Calculated properties

formula & system & theory & remark & result \\
\hline
baddeleyite (ZrO2) & aluminum–hydrogen defect pair (Al_{Zr}–H_{i}), charge -1, spin 1/2, about C1 symmetry, nucleus: H with 1 O at 0.97 Å, part of the defect, 2.6 Å from the atom with the most spin & PBEsol on HSE06 geometries & this charge is never the stable one & ¹H isotropic hyperfine coupling constant 2.90 MHz; electron–nuclear dipolar coupling A_dip of ¹H (A∥ = A_iso + 2A_dip) 1.62 MHz; net unpaired spin inside the atomic Voronoi polyhedron 0.007 electrons \\
non-crystalline Ga-Zn oxide of metal composition Ga:Zn = 1:1 & H atom (of a hydroxyl; nearest O at 0.996 and 1.59 Å; its O has Ga at 1.83 Å (which has 4 O), Zn at 1.95 Å (4 O)) at interstitial H (charge -1; as a hydroxyl; nearest metals Ga at 2.4 Å, Zn at 2.5 Å, Zn at 2.5 Å, Ga at 2.8 Å and Ga at 3.0 Å) & LAK on r2SCAN geometries & such values missed their lab check, which had only other elements; a learned potential made the glass; metals trap two of the electrons & C_Q (e²qQ/h) of ²H 0.193 MHz; electric-field-gradient (EFG) asymmetry η 0.15 \\